Calculated properties

a-SiO₂ (4.1 OH/nm²), band of the Si-O stretch of OH bonded to Si (mixed with the motion of the slab's own bonds; the higher in wavenumber of 2 such; 2 modes per cell) at the reacting site after the step O-H* + Hf(NEtMe)4 → O-Hf(NEtMe)3* + HNEtMe, supercell cross-section 1.5 nm² by rev-vdW-DF2 (remark: not checked against measurements; one small patch, and a learned potential made the glass; the product may have lower forms) => IR intensity per cell with the field normal to the surface 33 km/mol
Si(001)-(2×1) surface terminated with hydrogen except at the reaction site, band of the antisymmetric Si-H stretch of SiH2 bonded to Cl and Ge (one mode per cell) at the reacting site after the step SiH2Cl2(g) → SiH2Cl* + Cl* (at the two atoms of one dimer (bare Si and bare Ge)), supercell cross-section 2.4 nm² by r2SCAN+rVV10 (remark: not checked against measurements; this method's intensities are noisy on Si and Ge, and weak ones by twofold or more; the product may have lower forms) => IR intensity per cell with the field normal to the surface 0.0 km/mol
β-phase Si₃N₄ (0001) surface with areal densities of 6.0 NH₂/nm² and 6.0 NH/nm², band of the rock of NH2 bonded to Si (one mode per cell) at the reacting site before the step N-HfCl3* + NH3 → N-HfCl2(NH2)* + HCl (earlier: HfCl4 binds at N-H and loses Cl as HCl), supercell cross-section 1.5 nm² by GGA-PBEsol (remark: not checked against measurements; less sure, as it couples to atoms that were held; rough, from few k-points) => integrated IR absorption intensity per cell, summed over both in-plane polarisations 210 km/mol